We ran r2SCAN on Sb2CrS6 (#12) and found that its magnetic moment per atom is 0.27 μB/atom.
When Cs2TeO2F4 (C2/m) is calculated with r2SCAN, the heat of formation is -2.26 eV/atom.
When In substituting for Pb in SrCaPb (Pnma) (1 in 8) is calculated with r2SCAN+rVV10 (remark: doubtful: it includes the strain energy of another functional's geometry), the energy of substitution is 1.14 eV.
When a neutral C interstitial in IrIn8O8 (I4/mmm) (34-atom cell, from the pure elements) is calculated with r2SCAN+D3(BJ)-ATM (remark: doubtful: it includes the strain energy of another functional's geometry), the ΔEf is 1.22 eV.
We ran r2SCAN+SOC on Ge substituting for In in BaIn2Sb (P4mm) (1 in 16) (remark: doubtful: it includes the strain energy of another functional's geometry) and found that its energy of substitution is 0.90 eV.
We ran r2SCAN on the CoHf2Si2(010) surface (#12) (film 5.8 angstroms in thickness) and found that its average nearest-neighbour interatomic distance is 2.414 Å, its slab thickness between the outermost nuclei is 4.128 Å and its minimum interatomic distance is 2.127 Å.
We ran r2SCAN on Ca2MgTe3 (Immm) and found that its strong-absorption onset (α = 10 μm⁻¹) is 3.269 eV, its reflectance at 589 nm is 22.89 %, its refractive index at 589 nm is 2.834, its optical extinction coefficient at a wavelength of 589 nm is 0.000, its refractive index at 193 nm is 1.554 and its optical extinction coefficient at a wavelength of 193 nm is 2.378.
When In2AgSc3 (#164) is calculated with r2SCAN+rVV10, the heat of formation is -0.48 eV/atom.
We ran r2SCAN on Pt substituting for Cu (site 2 of 4) in Pd2AuCu9 (P4/mmm) (1 in 36) and found that its energy of substitution is -0.12 eV.
When the Ag2Ca3(100) surface (#127) (film 8.0 angstroms in thickness) is calculated with PBEsol, the specific surface energy is 0.74 J/m².
We ran rev-vdW-DF2 on AlWNbTi (#99) and found that its near-Fermi-level density of states (DOS, window half-width ≈ 0.2 eV) is 0.558 states/eV per atom and its average vF is 2.692 10⁵ m/s.
When the SnPo(110) surface (#216) (film 5.1 angstroms in thickness) is calculated with HSE06, the ionization potential (IP) is 4.95 eV.